Simulation summary

HSE06 on r2SCAN+rVV10 geometries run on perovskite SrTiO3 with 1 Zn for Ti and 2 La for Sr in 4 formula units, lowest arrangement found, stress-free, space group P1 (remark: not checked against measurements) finished: theoretical bandgap = 3.33 eV
r2SCAN+rVV10 run on Pca2_1 Hf0.5Zr0.5O2:(Y,Ga) with 6.25% Y and 6.25% Ga on the cation sublattice and 3.12% charge-compensating V_O on the O sublattice, stress-free, one quasi-random Hf14Zr14Y2Ga2O62 cell (remark: not checked against measurements) finished: theoretical bandgap (counting any defect levels) = 4.01 eV
HSE06 on r2SCAN+rVV10 geometries run on wurtzite GaN alloyed with Lu at 25% of the cation sites, stress-free, one quasi-random Ga36Lu12N48 cell, uniform polarization reversal through the layered hexagonal structure finished: theoretical bandgap (at the transition state) = 2.32 eV
HSE06 on r2SCAN+rVV10 geometries run on wurtzite AlN alloyed with Lu at 8.33% of the cation sites, (0001) film at +3% biaxial strain, one quasi-random Al44Lu4N48 cell (remark: this method missed its lab check) finished: theoretical bandgap (counting any defect levels) = 4.65 eV
HSE06 on r2SCAN+rVV10 geometries run on vacancy-compensated Sb-doped Pca2₁ ZrO2, Sb on 6.25% of cation sites and vacancies on 1.56% of O sites, stress-free, one quasi-random Zr30Sb2O63 cell, uniform polarization reversal with oxygen crossing the cation planes, through Pbcm finished: theoretical bandgap (at the transition state) = 3.30 eV
r2SCAN+rVV10 run on TiO2/SiO2 superlattice (rutile phase, (101) stacking), 1 and 1 cation planes in turn, stress-free, space group P21 (remark: not checked against measurements) finished: theoretical bandgap = 1.99 eV
r2SCAN+rVV10 run on (Ca, W) co-doped monoclinic Hf0.5Zr0.5O2 (P21/c) with 6.25% Ca and 6.25% W on the cation sites, stress-free, one quasi-random Hf14Zr14Ca2W2O64 cell (remark: not checked against measurements) finished: theoretical bandgap (counting any defect levels) = 2.86 eV
HSE06 on r2SCAN+rVV10 geometries run on vacancy-compensated Ba-doped Pca2₁ HfO2, Ba on 6.25% of cation sites and vacancies on 3.12% of O sites, stress-free, one quasi-random Hf30Ba2O62 cell, uniform polarization reversal with oxygen crossing the cation planes, through Pbcm finished: theoretical bandgap (at the transition state) = 5.13 eV
r2SCAN+rVV10 run on wurtzite GaN with Sc on 33.3% of the cation sites, (0001) film at -3% biaxial strain, one quasi-random Ga32Sc16N48 cell (remark: the same calculation in HSE06 missed its lab check) finished: theoretical bandgap (counting any defect levels) = 3.13 eV
r2SCAN run on tetragonal (P42/nmc) HfO2 with Mg on 6.25% of the cation sites and compensating vacancies on 3.12% of the O sites, clamped to the polar phase's (111) plane at 0% biaxial strain, in its own lowest orientation, one quasi-random Hf30Mg2O62 cell (remark: not checked against measurements; the tetragonal cell is distorted, and is tetragonal only on average) finished: theoretical bandgap (counting any defect levels) = 4.88 eV
HSE06 on r2SCAN+rVV10 geometries run on polar orthorhombic (Pca21) HfO2 with Sc on 6.25% of the cation sites and compensating vacancies on 1.56% of the O sites, stress-free, one quasi-random Hf30Sc2O63 cell, lowest unconstrained path found for polarization reversal in 32 formula units finished: theoretical bandgap (at the transition state) = 5.08 eV
HSE06 run on monoclinic (P21/c) ZrO2 with Al on 3.12% and Sc on 3.12% of cation sites and compensating vacancies on 1.56% of O sites, stress-free, one quasi-random Zr30AlScO63 cell (remark: not checked against measurements) finished: theoretical bandgap (counting any defect levels) = 5.21 eV
HSE06 on r2SCAN+rVV10 geometries run on Hf0.5Zr0.5O2 (Pbcn, SG 60), stress-free, one quasi-random Hf16Zr16O64 cell finished: theoretical bandgap = 6.30 eV
rev-vdW-DF2 run on 5-layer stack of WSe2 in AbA BcB CaC AcA CbC stacking, sites lettered from the bottom, anions in capitals (remark: not checked against measurements) finished: theoretical bandgap = 1.04 eV
DD-PBE0 on r2SCAN+rVV10 geometries run on perovskite SrTiO3 with 1 Ga for Ti and 1 F for O in 8 formula units, lowest arrangement found, stress-free, space group Pm (remark: not checked against measurements; its symmetry isn't settled) finished: theoretical bandgap = 3.45 eV
HSE06 run on wurtzite Al0.67Sc0.33N alloyed with Ti at 2.08% of the metal sites and C at 2.08% of the non-metal sites, stress-free, one quasi-random Al31Sc16TiCN47 cell (remark: this method missed its lab check) finished: theoretical bandgap (counting any defect levels) = 3.94 eV
PBEsol run on Hf0.5Zr0.5O2, tetragonal, S.G. P42/nmc, cation sites 12.5% Gd and 12.5% Nb, stress-free, one quasi-random Hf12Zr12Gd4Nb4O64 cell (remark: not checked against measurements; 4f levels left out) finished: theoretical bandgap (counting any defect levels) = 3.29 eV
HSE06 on r2SCAN+rVV10 geometries run on polar orthorhombic (Pca21) Hf0.5Zr0.5O2 with Fe on 6.25% of the cation sites and compensating vacancies on 1.56% of the O sites, stress-free, one quasi-random Hf15Zr15Fe2O63 cell, uniform polarization reversal through the tetragonal structure (remark: the tetragonal structure is distorted) finished: theoretical bandgap (at the transition state) = 3.86 eV
r2SCAN+rVV10 run on anatase TiO2 with 1 Be for Ti and 1 O vacancy in 12 formula units, lowest arrangement found, stress-free, space group Cm (remark: not checked against measurements) finished: theoretical bandgap = 2.99 eV
r2SCAN run on Mg and Si co-doped wurtzite GaN (12.5% and 12.5% of cation sites, respectively), stress-free, one quasi-random Ga36Mg6Si6N48 cell (remark: the same calculation in HSE06 missed its lab check) finished: theoretical bandgap (counting any defect levels) = 2.08 eV
HSE06 run on tetragonal (P42/nmc) Hf0.5Zr0.5O2 with Lu on 12.5% of the cation sites and Ta on 12.5% of the cation sites, stress-free, one quasi-random Hf12Zr12Lu4Ta4O64 cell (remark: not checked against measurements) finished: theoretical bandgap (counting any defect levels) = 5.44 eV
DD-PBE0 on r2SCAN+rVV10 geometries run on anatase TiO2:Te (2 Te_Ti per 8 f.u.), one quasi-random cell, stress-free, space group P-1 (remark: not checked against measurements) finished: theoretical bandgap = 3.55 eV
HSE06 on r2SCAN+rVV10 geometries run on antipolar o-HfO2 (Pbca) with 12.5% In cation substitution compensated by 3.12% vacancies on the O sublattice, stress-free, one quasi-random Hf28In4O62 cell (remark: not checked against measurements) finished: theoretical bandgap (counting any defect levels) = 5.10 eV
LDA run on few-layer MoS2 (5 layers, stacking order AbA-BcB-AbA-BaB-AcA), sites lettered from the bottom, anions in capitals (remark: not checked against measurements) finished: theoretical bandgap = 0.80 eV